Computed values

Sn$_3$SSe$_5$ (space group R3, no. 146), shear strain of +2.4% between the [1$\bar{1}$00] and [11$\bar{2}$0] directions by r2SCAN+D3(BJ) => E(ε) − E(0) 1.945 meV per atom, shear stress τ 1.008 GPa
GeSiO$_4$ (space group Cmmm, no. 65), (001) in-plane biaxial strain of -3% by MACE-MPA-0+D3(BJ) (machine-learned potential) => E(ε) − E(0) 24.16 meV per atom, average in-plane stress (tensile positive) -15.71 GPa
Hf3S3Se2Te (space group P3m1), +2.25% biaxial strain in the (0001) plane by r2SCAN+D3(BJ)-ATM => E(ε) − E(0) 10.90 meV per atom, average in-plane stress (tensile positive) 3.020 GPa
CaSn2 (space group P-3m1), +3% uniaxial strain along [11-20] by DFT-r2SCAN => E(ε) − E(0) 3.435 meV per atom, uniaxial tensile stress (negative in compression) 1.322 GPa
Nowotny–Juza LiZnAs, uniaxial strain ε = -2% along [110] by WC => E(ε) − E(0) 2.510 meV per atom, uniaxial tensile stress (negative in compression) -2.239 GPa
Mg5SSe4 (space group Immm), +1.2% uniaxial strain along [010] by PET-OMat-S (machine-learned potential) => E(ε) − E(0) 0.911 meV per atom, uniaxial tensile stress (negative in compression) 1.160 GPa
K$_2$CaCdSb$_2$ (space group P$\bar{4}$m2, no. 115), uniaxial [100] strain of +2.4%, laterally clamped by PET-MAD-S 1.6 (machine-learned potential) => E(ε) − E(0) 2.729 meV per atom, uniaxial tensile stress (negative in compression) 1.046 GPa
WMoO$_6$ (space group R3m, no. 160), uniaxial strain ε = +2% along [0001] by DFT-r2SCAN => E(ε) − E(0) 2.578 meV per atom, uniaxial tensile stress (negative in compression) 2.943 GPa
delafossite LaCuO$_2$, (0001) in-plane biaxial strain of +2.4%, no out-of-plane cell relaxation by SCAN+rVV10 => E(ε) − E(0) 13.39 meV per atom, average in-plane stress (tensile positive) 4.992 GPa
AlB$_2$N$_3$ (space group P3m1, no. 156), uniaxial [11$\bar{2}$0] strain of +1%, laterally clamped by optPBE-vdW => E(ε) − E(0) 1.116 meV per atom, uniaxial tensile stress (negative in compression) 5.014 GPa
V$_5$Mo (space group P$\bar{3}$m1, no. 164), (0001) in-plane biaxial strain of +1.2% by PET-OMAD-S (machine-learned potential) => E(ε) − E(0) 1.062 meV per atom, average in-plane stress (tensile positive) 1.097 GPa
Ge7Si (space group Cm), +6.75% shear strain between [100] and [010] by DFT-r2SCAN => E(ε) − E(0) 15.30 meV per atom, shear stress τ 3.230 GPa
Rh3NiGa2 (space group P-3m1), +2.25% shear strain between [0001] and [11-20] by PET-OMat-S (machine-learned potential) => E(ε) − E(0) 1.510 meV per atom, shear stress τ 1.585 GPa
Al$_3$AsSb$_2$ (space group P3m1, no. 156), (0001) in-plane biaxial strain of -1.6% by MS0 => E(ε) − E(0) 6.155 meV per atom, average in-plane stress (tensile positive) -2.284 GPa
Ba$_2$SrCl$_6$ (space group P$\bar{6}$2m, no. 189), shear strain of +3% between the [1$\bar{1}$00] and [0001] directions by PET-OMAD-S+D3(BJ) (machine-learned potential) => E(ε) − E(0) 1.651 meV per atom, shear stress τ 0.685 GPa
SnSi$_5$ (space group P3m1, no. 156), (0001) in-plane biaxial strain of +3%, no out-of-plane cell relaxation by DFT-r2SCAN => E(ε) − E(0) 24.33 meV per atom, average in-plane stress (tensile positive) 5.447 GPa
ScInAl$_2$N$_4$ (space group R3m, no. 160), (0001) in-plane biaxial strain of +1.5%, no out-of-plane cell relaxation by DFT-r2SCAN => E(ε) − E(0) 7.818 meV per atom, average in-plane stress (tensile positive) 8.327 GPa
cristobalite-type AlPO4 (space group I-4), +0.75% uniaxial strain along [100] by GAM => E(ε) − E(0) -0.097 meV per atom, uniaxial tensile stress (negative in compression) 0.404 GPa
alpha-B (space group R$\bar{3}$m, no. 166), (0001) in-plane biaxial strain of -2.4% by r2SCAN+D4 => E(ε) − E(0) 16.03 meV per atom, average in-plane stress (tensile positive) -15.76 GPa
Al$_2$NP (space group R3m, no. 160), (0001) in-plane biaxial strain of -2.4% by vdW-DF-C09 => E(ε) − E(0) 10.61 meV per atom, average in-plane stress (tensile positive) -4.994 GPa
GaIn$_4$P$_2$As$_3$ (space group Imm2, no. 44), (001) in-plane biaxial strain of +2% by DFT (LDA) => E(ε) − E(0) 5.434 meV per atom, average in-plane stress (tensile positive) 1.664 GPa
Ga4B2As3Sb3 (space group P3m1), +1.5% biaxial strain in the (0001) plane by DFT-PBEsol => E(ε) − E(0) 4.151 meV per atom, average in-plane stress (tensile positive) 1.948 GPa
ScSnSbTe$_4$ (space group R3m, no. 160), uniaxial [0001] strain of +2%, laterally clamped by rVV10 => E(ε) − E(0) 2.168 meV per atom, uniaxial tensile stress (negative in compression) 1.006 GPa
Ga$_2$SeS (space group P3m1, no. 156), uniaxial strain ε = +1.5% along [1$\bar{1}$00] by vdW-DF2 => E(ε) − E(0) 1.222 meV per atom, uniaxial tensile stress (negative in compression) 1.044 GPa